Computed values

We ran ωB97M-V/SMD//B3LYP-D4 on ethylenediamine-assisted hydrolysis of the Ge–Si bond in GeH$_{2}$(SiH$_{3}$)-SiH$_{3}$ (SiGe cluster model) in aqueous solution (3 additional explicit water molecules, 1 M etchant, direct pathway without adduct formation) (remark: this method missed its lab check; no saddle was found, so a constrained structure stands in for it) and found that its electronic energy of the first transition state relative to the separated reactants (Ge-O forms and Ge-Si breaks) is 85.8 kJ/mol.
We ran ωB97M-V/SMD//B3LYP-D4 on the Ge–H bond-breaking reaction between the OH⁻ anion and the Ge model cluster Ge(GeH$_{3}$)$_{3}$-H with water as solvent (3 additional explicit water molecules, 1 M etchant, direct pathway without adduct formation) (remark: this method missed its lab check; no saddle was found, so a constrained structure stands in for it) and found that its electronic energy of the first transition state relative to the separated reactants (Ge-O forms and Ge-H breaks) is 74.3 kJ/mol.
When Si-C bond breaking by F⁻ in the water-solvated SiF$_{3}$-CH$_{3}$ cluster model of a low-dielectric-constant organosilicate (no further explicit waters, etchant at 1 mol/L, associative path) is calculated with ωB97M-V/SMD//B3LYP-D4 (remark: this method missed its lab check; no saddle was found, so a constrained structure stands in for it; with so few waters the separated reactants lie too high, so the etchant seems too reactive), the TS1 electronic energy relative to the free reactants (Si-F bond forms) is -7.0 kJ mol⁻¹ and the TS2 electronic energy (Si-C bond breaks, vs. free reactants) is 152.2 kJ mol⁻¹.
When the aqueous cleavage of the Ge-Si bond of Ge(SiH3)(OH)2-SiH3 (a cluster model of SiGe) by NH3 (3 further explicit waters, etchant at 1 mol/L, direct path with no adduct) is calculated with ωB97M-V/SMD//B3LYP-D4 (remark: this method missed its lab check; no saddle was found, so a constrained structure stands in for it), the electronic energy of the first transition state relative to the separated reactants (Ge-N forms and Ge-Si breaks) is 74.5 kJ/mol.
When the aqueous cleavage of the Si-Si bond of SiH2(OH)-Si(SiH3)2GeH3 (a cluster model of SiGe) by HF2⁻ (3 further explicit waters, etchant at 1 mol/L, associative path) is calculated with ωB97M-V/SMD//B3LYP-D4 (remark: this method missed its lab check; no saddle was found, so a constrained structure stands in for it), the electronic energy of the first saddle point (Si–O bond making with 2 H transfers) relative to the separated-reactant asymptote is 19.2 kJ mol⁻¹.
When attack by OH⁻(aq) on the SiON model cluster SiF$_{3}$-OSi(NH$_{2}$)$_{3}$ with rupture of the Si–O bond (associative pathway, 3 additional explicit waters, etchant concentration 1 mol/L) is calculated with ωB97M-V/SMD//B3LYP-D4 (remark: this method missed its lab check; no saddle was found, so a constrained structure stands in for it), the TS1 electronic energy relative to the free reactants (Si-O bond forms) is -28.3 kJ mol⁻¹.
We ran ωB97M-V/SMD//B3LYP-D4 on the aqueous cleavage of the Ge-O bond of GeF3-OSiH3 (a cluster model of SiGe's oxide) by F⁻ (3 further explicit waters, etchant at 1 mol/L, associative path) (remark: this method missed its lab check; no saddle was found, so a constrained structure stands in for it) and found that its relative electronic energy of TS1 (Ge–O formation and H transfer, separated reactants set to zero) is -25.9 kJ mol⁻¹.
We ran ωB97M-V/SMD//B3LYP-D4 on the aqueous cleavage of the Si-O bond of SiF3-OSi(CH3)3 (a cluster model of a silylated oxide or low-k film) by F⁻ (associative pathway, 3 additional explicit waters, etchant concentration 1 mol/L) (remark: this method missed its lab check; no saddle was found, so a constrained structure stands in for it) and found that its TS1 electronic energy relative to the free reactants (Si-F bond forms) is -27.9 kJ mol⁻¹.